Au₄MnCs (space group P-6m2, no. 187)
functional: r2SCAN
maximum local magnetic moment: 4.18 μB
μ_0M: 0.35 T
magnitude of the spin polarisation of the Fermi-level density of states: 14 %
FM stabilisation energy against the most favourable competing order: 58 meV per magnetic atom

AlMnY (space group Amm2, no. 38)
functional: r2SCAN
magnetic moment per atom: 0.33 Bohr magnetons per atom